Computed values

crystal, space group, case, theory, remark, result, experimental value
RbCdBr3 (rubidium cadmium bromide), P63mc, -, LDA, -, computed band gap 2.49 eV, -
CuSn4, Ccce, -1% uniaxial strain parallel to [010], CHGNet 0.3.0 (machine-learned potential), -, volume 24.7 Å³/atom, -
Bi2Te2S, R-3m, -, MACE-MPA-0+D3(BJ) (machine-learned potential), without LO-TO splitting, top optical phonon 220 cm-1, -
Cu2ZnSnSSe3, Cm, +2% biaxial strain in the (001) plane, PBEsol+D3(BJ), doubtful: so small a gap may close between the k-points, computed band gap 0.03 eV, "Cu2ZnSn(S0.25Se0.75)4 (alloy, kesterite, I-4): optical gap 1.1 eV (film, solar cell absorber, S/(S+Se) ratio by EDS, external quantum efficiency)"